Simulation summary

r2SCAN+rVV10 predicts that Cs3Cu2O4 (Cmcm) has an average volume per atom of 19.7 Å3/atom.

r²SCAN gives CuIrS4 (P21/c) a magnetic moment of 0.00 μB per atom.